First-principles data

Task: estimate the r²SCAN+rVV10//rev-vdW-DF2 result for the CH₂CHOH adsorbate on Ir(111) (remark: the same calculation in rev-vdW-DF2 missed its lab check on binding energies).
Answer: ΔG_ads (harmonic approximation, 200 °C, 10 Pa) -0.44 eV, ΔG_ads (harmonic approximation, 300 °C, 10 Pa) -0.15 eV and ΔG_ads (harmonic approximation, 400 °C, 10 Pa) 0.13 eV

Q: What does r²SCAN+rVV10//rev-vdW-DF2 give for Al(CH₃)₂Br on the mixed aluminum/scandium-terminated Al₃Sc (111) surface (remark: the same calculation in rev-vdW-DF2 missed its lab check on binding energies; some starts fell apart, so it may be short-lived)?
A: The ΔG_ads (harmonic approximation, 200 °C, 10 Pa) is -0.19 eV, the ΔG_ads (harmonic approximation, 300 °C, 10 Pa) is 0.08 eV and the ΔG_ads (harmonic approximation, 400 °C, 10 Pa) is 0.35 eV.